Simulation summary

formula & space group & expt. & functional & result \\
\hline
AgIn₅Se₈ & P4̄2m & - & r2SCAN+rVV10 & density 5.50 g cm⁻³; decomposition energy ΔEd (compound minus competing phases) 5 meV per atom; crystal binding energy relative to isolated atoms 3.33 eV per atom \\
K₂Mg₄SiAs₂ & I4/mmm & - & DFT (r2SCAN) & density 2.63 g cm⁻³; decomposition energy ΔEd (compound minus competing phases) 0 meV per atom; crystal binding energy relative to isolated atoms 2.74 eV per atom \\
MnRuAl₃ & I4mm & - & DFT (r2SCAN) & density 5.71 g cm⁻³; crystal binding energy relative to isolated atoms 4.56 eV per atom; N(EF) 0.379 per eV per atom \\
Mg3AlHfTi3N8 & R-3m & - & DFT (PBEsol) & density 5.69 g cm⁻³; decomposition energy ΔEd (compound minus competing phases) 55 meV per atom; N(EF) 0.16 per eV per atom \\
Li₂Ba₄SrGa₂P₄H₂S₂ & Pc & - & DFT (r2SCAN) & density 3.93 g cm⁻³; decomposition energy ΔEd (compound minus competing phases) 42 meV per atom; crystal binding energy relative to isolated atoms 3.74 eV per atom \\
RaSr₂PbTe₄ & Pmmm & - & DFT (r2SCAN) & density 5.85 g cm⁻³; decomposition energy ΔEd (compound minus competing phases) 37 meV per atom; crystal binding energy relative to isolated atoms 3.73 eV per atom \\
MnTiS₂ & P6̄m2 & - & DFT (r2SCAN) & density 4.37 g cm⁻³; decomposition energy ΔEd (compound minus competing phases) 147 meV per atom; crystal binding energy relative to isolated atoms 4.69 eV per atom; N(EF) 0.20 per eV per atom \\
Si₁₃Se₂ & P4̄m2 & - & r2SCAN+rVV10 & density 2.73 g cm⁻³; decomposition energy ΔEd (compound minus competing phases) 39 meV per atom; crystal binding energy relative to isolated atoms 4.60 eV per atom \\
Fe₃Te & P4/nmm & - & DFT (PBEsol) & density 7.93 g cm⁻³; decomposition energy ΔEd (compound minus competing phases) 111 meV per atom; N(EF) 0.78 per eV per atom \\
MgSnO₂F₂ & Pmmm & - & DFT (r2SCAN) & density 5.05 g cm⁻³; decomposition energy ΔEd (compound minus competing phases) 31 meV per atom; crystal binding energy relative to isolated atoms 4.89 eV per atom \\
zirconium tritelluride (ZrTe₃) & P2₁/m & density 6970 kg/m³ & r2SCAN+D4 & density 6.58 g cm⁻³; decomposition energy ΔEd (compound minus competing phases) -10 meV per atom; N(EF) 0.30 per eV per atom \\
Cu3Cd6In3Sn2S14 & P1 & - & r2SCAN+rVV10 & density 4.79 g cm⁻³; decomposition energy ΔEd (compound minus competing phases) 37 meV per atom; crystal binding energy relative to isolated atoms 3.44 eV per atom \\